DFT results

Sb₆Y₅Zr (C2/m), (010) face, 6.4 Å thin film by PBEsol → calculated E_gap 0.00 eV
NbSbZr (Pnma), (100) face, 14.7 Å thin film by HSE06 → calculated E_gap 0.00 eV
AgCuGe₂Sr (F222) by HSE06 → calculated E_gap 0.00 eV
Ni₂SnY₂, (010) film, ~11 Å thick, outermost Ni replaced by Pt by r2SCAN → calculated E_gap 0.00 eV
Mo₄V (C2/m), (001) face, 10.7 Å thin film by HSE03 → calculated E_gap 0.00 eV
Ta5VCrGa (Pmm2) by r2SCAN (remark: doubtful) → calculated E_gap 0.00 eV
CdHg₃Te₄ (Pmn2₁) by N12 → calculated E_gap 0.00 eV
Hf₂S₃Se (Pm), sheet, 2-layer by GW (G0W0@r²SCAN) → calculated E_gap 2.10 eV
Ba4TiSn3S12 (I4mm) by HSE06 → calculated E_gap 0.00 eV
Ga₂Pt₂Rh (P3̄m1) by r2SCAN → calculated E_gap 0.00 eV
AsRuSb (P2₁/c), (010) face, 6.4 Å thin film by HSE06 → calculated E_gap 0.62 eV
LuCoH3 (Cmcm), (100) surface, 5.3 Å film by r2SCAN → calculated E_gap 0.00 eV
AgSrZn (P6̄2m) by BEEF-vdW → calculated E_gap 0.00 eV
NPSi₂ (P2/m) by PBEsol → calculated E_gap 0.00 eV
DyAu2In (Fm-3m) by HSE06 → calculated E_gap 0.00 eV
CN₃VW₃ (P3m1), (112̄0) face, 5.7 Å thin film by HSE06 → calculated E_gap 0.00 eV